Calculated properties

At the rev-vdW-DF2 level, the reaction AlH3(N(CH3)3)* → AlH3* + N(CH3)3* on Al-terminated Al3Ta(110) precovered with 15.1 F per nm² (1.4 nm² cell) (remark: this method missed its lab check on clean surfaces' barriers; the surface itself rearranges; the layer rearranges into a lower form than its reference; an adsorbed state may be short-lived; the layer has a lower arrangement that the search missed; counts from the reactant's rearranged layer; the top may be too high, as its layer is in a higher form than the reactant's; the search may have missed a lower arrangement of the layer; may include a further rebuilding of the surface; only an estimate, as no saddle converged) shows a reaction barrier measured from the adsorbed reactant of 0.70 eV.
At the PBEsol ΔSCF on r²SCAN+rVV10 geometries level, a C atom (bonded to H and 2 C; one of 3 alike) of intact adsorbed pyridine on F-terminated Si(111) (one F per top-layer Si atom) (coverage 0.87 per nm²) (remark: an idealized termination; less sure, as electrons probably drifted into a level that the hole pulls down) shows a C 1s BE (vs. E_vac of the adsorbate-free surface, one-point calibration to experiment) of 291.88 eV.
According to HISS, a gallium vacancy near the interface of Al2O3 with the As-terminated (001) surface of In0.5Ga0.5As (5.4 Å into the In0.5Ga0.5As from interface 1, the upper As-terminated (001) face of In0.5Ga0.5As against Al2O3, at a site bonded to 4 As) (remark: one site in one model; the defect moves or rebonds away from this site; the same calculation in HSE06 missed its lab check) has an effective correlation energy U_eff at charge state +2 of -0.49 eV.
According to r²SCAN molecular dynamics, the recoil ejection of O from the surface of initially bare TiN(100), then modified (N replaced by 2 O: 11.2 per nm²) (kick along the outward normal to the O atom, which has 2 O-Ti bonds to the surface and lies 0.08 Å below the highest atom, 0.71 nm² cell at 0 K, one trajectory after a recoil of 11.31 eV) has an upward displacement of the O atom at 4.71 fs of 0.54 Å, an upward displacement of the O atom at 9.97 fs of 1.07 Å, an upward displacement of the O atom at 15.22 fs of 1.51 Å, an upward displacement of the O atom at 22.88 fs of 2.03 Å, an upward displacement of the O atom at 31.93 fs of 2.54 Å and an upward displacement of the O atom at 42.42 fs of 3.02 Å.
At the DD-r²SCAN level, C on Al's site in α-Al2O3 (space group R-3c) (net spin 0 μB at charge +1 and 1 μB at charge 0) shows a (+/0) donor level above the valence band of 5.69 eV and a (+/0) donor level below the conduction band of 4.46 eV.
At the PBE0-D3(BJ)//ωB97X-D3(BJ) level, the reactant complex of the gas-phase addition Ta((CH3)3CN)(N(CH3)2)3 + HCl → Ta((CH3)3CNH)(N(CH3)2)3Cl (singlet) (remark: not checked against measurements) shows an enthalpy relative to the separated reactants at 298 K of -46.9 kJ mol⁻¹.
According to rev-vdW-DF2, hexagonal MoSi2(10-11), Si-terminated, with one Si at 2.7 Å depth replaced by Ir has a signed vertical distance of Ir above the clean slab's top atoms of -2.54 Å, a displacement Δr of Ir from its nominal lattice site of 0.21 Å, a minimum Ir–Si interatomic distance of 2.52 Å, a minimum Ir–Mo interatomic distance of 2.58 Å, a Bader charge on Ir of -1.16 e and a maximal displacement magnitude among host atoms of 0.25 Å.
According to r²SCAN ΔSCF, an In atom (neighbours O at 2.18, 2.19, 2.20, 2.20 and 2.23 Å; H at 1.92 Å; nearest metal In at 3.03 Å; 1.92 Å from the defect) at an O vacancy holding one H (charge -1; as H on metal; the missing O was bonded to 3 In; nearest metals In at 1.7 Å, In at 1.9 Å, In at 2.2 Å, In at 3.3 Å and In at 3.7 Å) in a-InZnO (In:Zn = 2:1) (remark: not checked against measurements; a learned potential made the glass; it may ionize in a larger cell; metals trap two of the electrons, and in HSE06 such forms are almost never as stable as charge +1; without the cell's charged background, about 0.2 eV higher per unit of positive charge) has an In 3d core-level binding energy shift relative to the In average in the defect-free film of 0.34 eV.
At the RPBE on r²SCAN geometries level, interstitial Li diffusion in IrSi (space group Pnma) (axes b < a < c) (remark: not checked against measurements) shows an Em along [010] of 1.37 eV, an activation energy for migration within the (100) plane of 1.50 eV, an activation energy for migration in three dimensions of 2.05 eV and a solution energy at the highest saddle point, relative to bulk Li of 1.87 eV.
At the r²SCAN+rVV10//rev-vdW-DF2 level, Al(CH3) adsorbed on Al/Rh-terminated RhAl(110) precovered with 5.9 Al(CH3) per nm² (1.01 nm² cell) (remark: the same calculation in rev-vdW-DF2 missed its lab check on clean surfaces) shows a formation energy (reference species: Al(s), CH4(g), H2(g)) of -0.16 eV and a shift in adsorption energy vs. the clean surface (positive if weaker) of 0.86 eV.
At the LAK with a full core hole on r²SCAN geometries level, an O atom (of a hydroxyl; neighbours Zn at 2.00 Å (which has 5 O), In at 2.18 Å (6 O), In at 2.25 Å (6 O); H at 1.007 Å; 1.01 Å from the defect) at interstitial H (charge +1; as a hydroxyl; nearest metals Ga at 2.4 Å, In at 2.5 Å, Zn at 2.6 Å, In at 2.6 Å and Zn at 3.0 Å) in In-Ga-Zn oxide (amorphous, 2:1:1 metal atomic ratio) (remark: such values missed their lab check; a learned potential made the glass) shows an O K-edge XAS onset shift vs. the same atom in the defect-free structure of 1.79 eV and a shift in the center of gravity of the O K-edge absorption relative to the same atom without the defect of 1.21 eV.
According to RPBE//rev-vdW-DF2, the reaction Mo(CH2CHCH2)Cp(CO)2* + O* → MoCp(CO)2* + CH2CH(CH2)O* on Mo(110) precovered with 9.1 O per nm² (1.75 nm² cell) (remark: the barrier may be too high, as the path starts above the reactants' lowest state; the layer rearranges into a higher form than its reference, and a lower one may exist; the barrier may be too low, as DFT didn't follow the whole path; DFT didn't follow the whole path) has an activation energy Ea (reference: reactants adsorbed separately) of 2.19 eV.
According to HSE06 on r²SCAN geometries, an H atom (of a hydroxyl; nearest O at 0.980 and 1.84 Å; its O has Zn at 2.03 Å (which has 4 O), In at 2.22 Å (6 O), In at 2.41 Å (5 O)) at interstitial H (charge +1; as a hydroxyl; nearest metals In at 2.4 Å, Zn at 2.4 Å, In at 2.7 Å, Zn at 2.7 Å and In at 2.7 Å) in a-InZnO (In:Zn = 1:1) (remark: such values missed their lab check, which had only other elements; a learned potential made the glass) has a C_Q (e²qQ/h) of ²H of 0.253 MHz and a ηQ of 0.04.
At the HSE level, N on O's site near the interface of SiO2 on Si3N4 (0.3 Å into the amorphous SiO2 from interface 2, at a site bonded to 2 Si) (remark: one site in one model; this method missed its lab check; includes rebonding) shows a vertical transition level relative to the a-Si3N4 valence band maximum, q = 0 → -1 of 2.61 eV, a relaxation energy after the vertical transition from charge 0 to -1 of 2.16 eV and a configuration-coordinate difference ΔQ between the 0 and -1 charge states of 6.4 amu^½ Å.
At the HSE level, the Ga-on-B substitutional defect paired with a neighbouring H adatom in unsupported monolayer h-BN (remark: the conduction band edge is a weakly bound state; such values missed their lab check) shows a (+/0) donor level below the conduction band of 4.57 eV and a (0/-) acceptor level below the conduction band of 3.06 eV.
According to RPBE on PBEsol geometries, Ag on Ta's site at the 1/2⟨111⟩ edge dislocation in Ta (space group Im-3m) (Burgers vector 1/2⟨111⟩, line along ⟨112⟩, glide plane (110), one defect per 8.0 Å of line) (remark: the same calculation in r2SCAN missed its lab check) has a segregation energy to the dislocation, sign chosen so that positive means attraction of 0.15 eV.
According to optB88-vdW//rev-vdW-DF2, the reaction H2* → 2 H* on Ir(211) precovered with 2.2 hfac per nm² (1.82 nm² cell, hfac: hexafluoroacetylacetonate) (remark: the same calculation in rev-vdW-DF2 missed its lab check on clean surfaces' barriers; any barrier to entering the layer is left out; the saddle is mainly another motion than the bond's breaking) has a TS energy vs. gas-phase reactant of -0.23 eV.
According to r²SCAN, Co on Hf's site in HfO2 (space group P42/nmc) has an unpaired electron count at charge +6 of 3, an unpaired electron count at charge +4 of 1, an unpaired electron count at charge -1 of 4, an unpaired electron count at charge -2 of 3 and an unpaired electron count at charge -4 of 1.
According to r²SCAN+rVV10, Pd/InAs(110) (single adatom, bare surface) (remark: this method missed its lab check on barriers; the adatom is metastable, as it's lower once it enters or rearranges the surface; it may sink or react before it hops; it lies within the top layers, so is no ordinary adatom) has a hopping diffusion barrier E_hop along the lowest-barrier direction of 0.197 eV and a surface migration energy by the hopping mechanism, second easiest direction of 1.097 eV.
At the r²SCAN+rVV10 level, a single W adatom on Al(111) with Pd in a quarter of its top layer (remark: not checked against measurements; the adatom is metastable, as it's lower once it enters or rearranges the surface; it may sink or react before it hops; the adatom is partly embedded, or the surface buckles under it; functionals disagree on its spin; the added element's arrangement is assumed) shows a hopping diffusion barrier E_hop along the lowest-barrier direction of 1.208 eV and an exchange diffusion barrier with a surface atom of 0.008 eV.
At the HSE06 on r²SCAN geometries level, the C vacancy at the Si core of the 30° Shockley partial in SiC (space group F-43m) (Burgers vector 1/6⟨112⟩, line along ⟨110⟩, glide plane (111), core structure: glide set, with its core atoms paired along the line, one defect per 12.3 Å of line) (remark: the same calculation in r2SCAN missed its lab check in Si) shows a binding energy to the dislocation (positive = attractive) for a mid-gap Fermi level, charge state +1 at the core and +2 in the bulk of 1.03 eV, a binding energy to the dislocation in charge state +2 (positive = attractive) of 0.95 eV, a binding energy to the dislocation in charge state +1 (positive = attractive) of 1.67 eV and a binding energy to the dislocation in charge state 0 (positive = attractive) of 2.32 eV.
At the HSE06 + one-dimensional multiphonon theory level, a La_{Ca} center in CaF2 (space group Fm-3m) (net spin 1 μB at charge 0 and 0 μB at charge -1, in a metastable form at charge -1) (remark: such values missed their lab check badly, and real capture can be far faster) shows a direct multiphonon electron capture cross-section at 300 K, charge state 0 of 4e-19 cm², a direct multiphonon electron capture cross-section at 150 K, charge state 0 of 3.7e-22 cm², a direct multiphonon electron capture cross-section at 450 K, charge state 0 of 8.5e-18 cm², a Cn (300 K, direct multiphonon capture, defect charge q = 0 before capture) of 6.4e-12 cm³/s and an activation energy of the electron capture cross-section near 300 K, charge state 0 of 0.23 eV.
According to RPBE//r²SCAN+rVV10, the reaction Ti* + SnCl4(g) → [1 Sn in Ti's place]* + TiCl4(g) at a top Ti atom (originally bonded to 5 O) on clean anatase TiO2(101) (1.55 nm² cell) (remark: not checked against measurements) has a ΔE of the conversion reaction of 1.80 eV.
At the level of a mean-field microkinetic model on rev-vdW-DF2 (worse than guessing on published processes), thermal atomic layer deposition of Mo5Si3 from MoO2Cl2, followed by SiH4 and then H2, on the Si-terminated Mo5Si3(110) surface (doses: 10 Pa for 2 s then 100 Pa for 10 s then 100 Pa for 10 s, with 5 s purges) (remark: this model missed its lab check; some by-products' volatility is assumed; saturation is unsure, as dense layers rebuild the surface; no growth of Mo5Si3, with solid SiO2 favoured; that may be false, as this functional puts deposition too far uphill) shows a net Mo atom uptake per ALD cycle at 100 °C of 0.00 atoms/nm², a net Si atom uptake per ALD cycle at 100 °C of 0.00 atoms/nm², a net Mo atom uptake per ALD cycle at 200 °C of 0.00 atoms/nm², a net Si atom uptake per ALD cycle at 200 °C of 0.00 atoms/nm², a net Mo atom uptake per ALD cycle at 300 °C of 0.00 atoms/nm² and a net Si atom uptake per ALD cycle at 300 °C of 0.00 atoms/nm².